Within GGA-PBEsol, GaAlPSb (space group P3m1) is found to have a heat of formation of -0.17 eV/atom.

Li replacing Zn (LiZn) (site 2 of 2) in Zn₂InAl₃O₈ (space group Cm) (1 in 4) was studied in PBE+D3(BJ) (remark: doubtful: it includes the strain energy of another functional's geometry), where its substitution energy E_sub equals 0.48 eV.

Within SCAN, AlBN₂ (space group Pmc2₁) is found to have an electron effective mass m* of 0.68 m0.

Within PET-OMAD-S (machine-learned potential), ScGaN₂(11-20) surface (space group P3m1) (6.8 Å film) is found to have a specific surface energy of 1.42 J m-2.

NiCu(11-20) surface (space group P-6m2) (8.6 Å film) was studied in GGA-PBE, where its theoretical VBM–CBM gap equals 0.00 eV.

An ultrathin sheet of ScVTe₁₀ (space group Amm2) (1 layer) was studied in DFT-LDA, where its largest on-site spin moment equals 0.812 μB.

Within LDA (VWN), MnNiCo₂Pd₁₂ (space group I4/mmm) is found to have a D(E) averaged from about 0.4 eV below to about 0.4 eV above E_F of 1.319 states/eV per atom, an electron spin polarization in an energy window around E_F of -38.79 % and a largest on-site spin moment of 3.744 μB.

Within GGA-PBE, theta-TaN (space group P-6m2) is found to have a lattice parameter a of 2.952 Å and a length of lattice vector c of 2.900 Å. Experiment gives it a = 2.936, c = 2.885 Å (B_h).

Within rev-vdW-DF2, Mo₄STe₇ (space group P3m1) is found to have a lattice parameter a of 3.486 Å and a length of lattice vector c of 27.72 Å.

Within rev-vdW-DF2, MnP-type PdSn(010) surface (7.9 Å film) is found to have a specific surface energy of 1.14 J m-2.

Within GGA-PBEsol, neutral antisite Te on the Sb sublattice (TeSb) in a sheet of ScGeSbTe₄ (28-atom cell, from the pure elements) (remark: doubtful) is found to have a defect formation energy of -0.42 eV.

Within revPBE, a (100) film of GaAl2As3 (about 8 Å thick ({110} on the underlying cubic axes), with P for the outermost As) is found to have an E_vac − E_CBM of 4.09 eV.

Within PBE+rVV10L, NbGe₂(0001) surface (space group P6₂22) (11.4 Å film) is found to have a work function Φ of 4.32 eV.

I replacing Te (ITe) (next to 3 Be and 1 Cd) in BeCd₂Te₃ (space group P3m1) (1 in 12) was studied in GGA-PBEsol (remark: doubtful: the moment doesn't fit the electron count, so bands are partly filled on this k-mesh), where its theoretical HOMO-LUMO energy gap ΔE_HL equals 0.000 eV.

Al₅As₄Sb(11-20) surface (space group R3m) (8.2 Å film) was studied in DFT-LDA, where its IP equals 5.36 eV.

Within SCAN, Al₃As₂Sb(11-20) surface (space group P3m1) (10.3 Å film) is found to have an E_vac − E_CBM of 4.51 eV.